Computed values

| Crystal | System | Functional | Remark | Result |
|---|---|---|---|---|
| reaction H2* → 2 H* on Al-terminated RuAl(100) precovered with 3.7 N(CH3)2 per nm² | A = 1.07 nm² | r²SCAN+rVV10//rev-vdW-DF2 | the same calculation in rev-vdW-DF2 missed its lab check on clean surfaces' barriers; the layer rearranges into a lower form than its reference; the layer has a lower arrangement that the search missed; counts from the reactant's rearranged layer | activation barrier from the adsorbed reactant 0.88 eV |
| NH3(ad) → NH2(ad) + H(ad) on EtCp/Mo(110) (EtCp precoverage 2.3 × 10¹⁴ cm⁻²) | A = 1.75 nm² | optB88-vdW//rev-vdW-DF2 | the same calculation in rev-vdW-DF2 missed its lab check on clean surfaces' barriers | activation barrier from the adsorbed reactant 0.66 eV; reverse activation barrier from the separately adsorbed products 1.73 eV |